Computed values

| compound | symmetry | method | remark | result |
|---|---|---|---|---|
| CsYCdI₆ | P312 | PBE0-1/3 | - | calculated band gap 4.79 eV |
| Ca3Ag2Ga | Cmmm | PET-MAD-S 1.6 (machine-learned potential) | without LO-TO splitting | ω_max(Γ) 187 1/cm |